Computed values

crystal	space group	system	method	remark	result
cubic W₂MnRu intermetallic	Fm3̄m, cubic	-	WC	doubtful	mean Fermi velocity ⟨vF⟩ 2.868 10⁵ m/s
orthorhombic tantalum carbide (TaC)	Cmcm, orthorhombic	on the lattice of TaB	LDA	-	calculated energy band gap 0.0 eV
trigonal Zr₃S₄Te₂	P3̄m1, trigonal	at 6 GPa	TPSS	-	calculated energy band gap 0.0 eV
Y3PdZn2	P4/mmm	-	AM05	-	E_form -0.5 eV/atom
BaLa	P-3m1	-	WC	-	calculated energy band gap 0.0 eV
rhombohedral lanthanum lead titanium oxide (La₂PbTiO₆)	R3̄, rhombohedral	-	HSE06	-	calculated energy band gap 3.2 eV
monoclinic Hf₃Se₄Te₂	C2/m, monoclinic	-	HSE06+D3(BJ)	doubtful	calculated energy band gap 0.2 eV
orthorhombic Zn₄MgSe₄Te	Imm2, orthorhombic	-	rVV10	-	harmonic average of the effective mass of holes over crystal directions 0.252 mₑ
tetragonal CoNi₂Ga intermetallic	P4/mmm, tetragonal	-1% uniaxial strain along [001]	WC	-	total magnetic moment per atom 0.5 μ_B/atom
Li6SbAs	P4/mmm	1 + 1 superlattice	PBEsol	-	CBM effective mass 0.35 mₑ
tetragonal Pt₅Ag intermetallic	P4/mmm, tetragonal	-	HSE06	-	cell volume per atom 15 A^3/atom
trigonal scandium molybdenum tin nitride (ScMoSnN)	P3̄m1, trigonal	-	r2SCAN	-	density 7.170 g/cc; mean nearest-neighbor separation 2.367 Å; lattice parameter a 3.282 Å; cell parameter along the c axis 13.58 Å; mean bond length between the Mo site and its 3 nearest neighbours 2.125 Å
Ba2Ag2PAs	Amm2	-	r2SCAN	-	lattice parameter a 8.972 Å; unit-cell edge length b 4.568 Å; cell parameter along the c axis 7.911 Å; density 6.108 g/cc; mean nearest-neighbor separation 2.905 Å; average distance d_avg from Ba to the 12 nearest atoms 3.462 Å
trigonal ordered AlP₀.₈₇₅As₀.₁₂₅	P3m1, trigonal	on the lattice of Ga8P7As	HSE06	-	calculated direct band gap 2.918 eV
trigonal calcium cadmium oxide (CaCdO₂)	P3₁21, trigonal	on the lattice of SrCdO2	PBEsol	-	minimum optical phonon frequency ω_min at the Γ point (imaginary modes negative) 72.54 cm-1; mean clamped-ion dielectric constant 4.542; orientationally averaged refractive index in the long-wavelength limit 2.131
CdHgZn2Te4	P3m1	-	r2SCAN	without LO-TO splitting	highest phonon wavenumber at q = 0 (without LO–TO splitting) 183 cm-1